Simulation summary

Task: estimate the PBEsol result for a neutral vacancy on the Fe sublattice (site 1 of 4) in Co3Fe13 in P4/mmm (32-atom cell, Fe-rich growth conditions).
Answer: formation energy 2.11 eV

Q: What does SevenNet-l3i5 (machine-learned potential) give for a neutral Ge self-interstitial in TiHfGe2O8 in Cm (36-atom supercell, referenced to the pure elements)?
A: The formation energy is 3.63 eV.

Task: estimate the PBEsol result for a neutral F self-interstitial in Cs3TeO4F in P-43m (36-atom supercell, referenced to the pure elements).
Answer: formation energy -1.24 eV

Task: estimate the PET-OMat-S (machine-learned potential) result for a neutral vacancy on the Ag sublattice (site 4 of 4) in Al7Ag4 in P1 (33-atom cell, Al-rich growth conditions).
Answer: formation energy 0.45 eV